RbNiTc2O8 in C2/m; r²SCAN+U; net magnetization: 0.058 T; spin polarization at the Fermi level: -100 %
Li4Sr3P4 in Immm; r²SCAN; electron density-of-states effective mass: 1.4 mₑ; electron effective density of states (Nc) at 300 K: 4.1e+19 cm^-3; gap to the next-higher conduction band: 1.10 eV; effective hole mass: 0.44 mₑ; density-of-states mass md* for holes: 0.60 mₑ; hole effective density of states (Nv) at 300 K: 1.2e+19 cm^-3
Nb4InAlC2 in P-6m2; r²SCAN; indium electric field gradient (Vzz): -20.2 ×10²¹ V/m²; EFG asymmetry parameter η at the In site: 0.00; magnitude of e²qQ/h at the In site: 376 MHz; highest In NQR frequency: 62.7 MHz; aluminum electric field gradient (Vzz): -4.23 ×10²¹ V/m²; EFG asymmetry parameter η at the Al site: 0.00
HfPt9Al2 in P4/mmm; r²SCAN; average Bader charge of Hf: 1.99 e; average Bader charge of Pt: -0.69 e; average Bader charge of Al: 2.13 e
Gd2W2O7 in I41/a; r²SCAN+U; 2p-projected electron count per O site in the occupied bands: 4.9; occupied O 2p band center relative to the valence band maximum: -4.77 eV
KFeAlF6 in C2/c; r²SCAN+U; energy above the ground-state hull: 16 meV per atom; D_calc: 2.93 g/cm3
Zr5Ru4Pd in P4/mmm; r²SCAN; E_f: -0.7 eV/atom
MgHfNiCu in F-43m; r²SCAN; spectral reflectance R(λ) at 450 nm: 42 %; spectral reflectance R(λ) at 550 nm: 44 %; spectral reflectance R(λ) at 633 nm: 43 %; spectral reflectance R(λ) at 650 nm: 43 %
C3HClS3 in P21/c; r²SCAN+rVV10; average Bader charge of C: -0.31 e; average Bader charge of H: 0.16 e; average Bader charge of S: 0.31 e; average Bader charge of Cl: -0.17 e
gamma-Na2MoO4; r²SCAN with spin–orbit coupling; VB spin splitting: 0.00 meV; valence-band spin-splitting coefficient α: 0.00 eV Å; CB spin splitting: 0.00 meV; conduction-band spin-splitting coefficient α: 0.00 eV Å
MnAlB in C2/m; r²SCAN; ratio of bulk to shear moduli (K/G): 1.10; longitudinal sound velocity: 8.09 km s⁻¹; speed of sound (transverse waves): 5.19 km s⁻¹; Debye sound velocity vD: 5.70 km s⁻¹; ΘD: 777 K; minimum phonon thermal conductivity: 2.2 W/m-K
C20H28CoNa2O26 in P-1; r²SCAN+U+rVV10; D_calc: 1.85 g/cm3
RbGaHfBr6 in P-31c; r²SCAN with spin–orbit coupling; VB spin splitting: 0.00 meV; valence-band spin-splitting coefficient α: 0.00 eV Å; CB spin splitting: 0.00 meV; conduction-band spin-splitting coefficient α: 0.00 eV Å
PdAsO4 in Cm; r²SCAN; E_f: -0.8 eV/atom
VW4Se10 in R3m; HSE06; computed minimum direct energy gap: 0.38 eV
CoNi3Pt in P21/m; r²SCAN; atomic volume: 12 Å3/atom